According to r²SCAN+rVV10 with HSE06 band edges, I4/m Ti5Se4(100) on P42/mnm ZnSb2O6(101) (remark: this method failed a lab check: a barrier's change between two metals on one substrate) has an n-type Schottky barrier of -0.207 eV and a p-type Schottky barrier of 3.02 eV. According to r²SCAN+rVV10, CaSc<sub>2</sub>O<sub>4</sub>(100) (Pnma) with a SiC(110) (F-43m) overlayer, lattice match 2 has a separation work of 1.30 J/m2, a minimum interfacial distance of 1.70 Å and a potential step due to the interface dipole of 2.39 eV. At the r²SCAN+rVV10 with HSE06 band edges level, R-3m CdCl2(0001) on Fm-3m BaSe(100), fit 2 shows a valence-band edge of CdCl<sub>2</sub> above that of BaSe of -4.10 eV and a conduction-band edge of CdCl<sub>2</sub> above that of BaSe of -1.90 eV. At the r²SCAN+rVV10 level, Th<sub>2</sub>N<sub>2</sub>Te(103) (I4/mmm) with a NaI(110) (Fm-3m) overlayer shows a separation work of 0.448 J/m2, a minimum interfacial distance of 2.35 Å and a potential step due to the interface dipole of 0.0574 eV. At the r²SCAN+rVV10 level, SrO(100) (Fm-3m) with an Ir(100) (Fm-3m) overlayer (remark: this method failed a lab check: work of separation) shows a separation work of 1.17 J/m2. According to r²SCAN+rVV10, TiO<sub>2</sub>(100) (P4<sub>2</sub>/mnm) with a NaF(100) (Fm-3m) overlayer has a separation work of 0.219 J/m2, a minimum interfacial distance of 2.68 Å and a potential step due to the interface dipole of -0.181 eV. According to r²SCAN+rVV10, Fm-3m BaF2(110) on I41/amd ScVO4(100) has a separation work of 0.744 J/m2, a minimum interfacial distance of 2.01 Å and a potential step due to the interface dipole of -2.34 eV. At the r2SCAN level, BaOs/HfSiO<sub>4</sub> (remark: a learned potential made the glass; this method failed a lab check: effective work function on HfO₂) shows an effective metal work function of 3.67 eV. At the r²SCAN with HSE06 band edges level, BP(110) contacted by AuGa<sub>2</sub> (remark: this method failed a lab check: a barrier's change between two contacts on one III–V crystal; this method failed a lab check: a barrier's change between two nitrides or other such compounds on Si or Ge) shows an n-type Schottky barrier of 1.49 eV and a p-type Schottky barrier of 0.459 eV. At the r²SCAN+rVV10 level, ThN(111) (Fm-3m) with a Pd(111) (Fm-3m) overlayer shows a separation work of 5.02 J/m2, a minimum interfacial distance of 2.59 Å and a CPD of 1.62 eV. At the r²SCAN+rVV10 level, Cu<sub>2</sub>GeS<sub>3</sub>(010) (Cc) with a CuGaS<sub>2</sub>(110) (I-42d) overlayer shows a separation work of 1.34 J/m2, a minimum interfacial distance of 2.25 Å and a potential step due to the interface dipole of -0.335 eV. According to r²SCAN+rVV10, Fd-3m C(100) on Fd-3m Ge(100) has a separation work of 3.42 J/m2 and a minimum interfacial distance of 1.96 Å.